NiZn₂SeO₆ (#15) by r²SCAN+U → shear modulus 60.0 GPa, Young's modulus 160 GPa, Poisson ratio 0.34, density 5.75 g/cm³, hydrostatic bulk modulus 163 GPa, universal anisotropy index 1.5
LiAlCr4Te8 (F-43m) by r²SCAN+rVV10 → shear modulus 23.8 GPa, Young's modulus 61.8 GPa, Poisson ratio 0.30, density 5.64 g/cm³, hydrostatic bulk modulus 51.1 GPa, universal anisotropy index 0.31
barium zirconium antimonide (BaZrSb₂) (#166) by r²SCAN+rVV10 → shear modulus 29.4 GPa, Young's modulus 74.7 GPa, Poisson ratio 0.27, density 6.09 g/cm³, hydrostatic bulk modulus 54.3 GPa, universal anisotropy index 2.5
LaCO (#12) by r2SCAN → shear modulus 27.0 GPa, Young's modulus 73.8 GPa, Poisson ratio 0.37, density 5.34 g/cm³, hydrostatic bulk modulus 88.4 GPa, universal anisotropy index 5.1
ZrLaO₂N (#62) by r2SCAN → shear modulus 93.7 GPa, Young's modulus 240 GPa, Poisson ratio 0.28, density 6.51 g/cm³, hydrostatic bulk modulus 180 GPa, universal anisotropy index 0.27
platinum boride (Pt₂B) (#14) by r2SCAN → shear modulus 51.7 GPa, Young's modulus 145 GPa, Poisson ratio 0.40, density 17.1 g/cm³, hydrostatic bulk modulus 243 GPa, universal anisotropy index 7.8
strontium lanthanum nitride (SrLaN₄) (#5) by r2SCAN → shear modulus 39.9 GPa, Young's modulus 104 GPa, Poisson ratio 0.30, density 5.23 g/cm³, hydrostatic bulk modulus 85.8 GPa, universal anisotropy index 2.0
Ca2PdSi (P21/m) by r2SCAN → shear modulus 19.8 GPa, Young's modulus 52.5 GPa, Poisson ratio 0.32, density 3.61 g/cm³, hydrostatic bulk modulus 48.1 GPa, universal anisotropy index 0.76
intermetallic Y₄Rh₂IrCu (#123) by r2SCAN → shear modulus 34.2 GPa, Young's modulus 92.8 GPa, Poisson ratio 0.36, density 8.42 g/cm³, hydrostatic bulk modulus 109 GPa, universal anisotropy index 0.19
lead uranium chloride (PbUCl₆) (#163) by r²SCAN+U → shear modulus 7.7 GPa, Young's modulus 20.0 GPa, Poisson ratio 0.29, density 4.32 g/cm³, hydrostatic bulk modulus 15.4 GPa, universal anisotropy index 1.8
silver iridium sulfide (AgIrS₂) (#11) by r2SCAN → shear modulus 29.1 GPa, Young's modulus 80.3 GPa, Poisson ratio 0.38, density 7.71 g/cm³, hydrostatic bulk modulus 106 GPa, universal anisotropy index 4.8
strontium lanthanum nickel oxide (SrLa₃Ni₂O₈) (#38) by r²SCAN+U → shear modulus 80.8 GPa, Young's modulus 206 GPa, Poisson ratio 0.28, density 6.73 g/cm³, hydrostatic bulk modulus 154 GPa, universal anisotropy index 0.10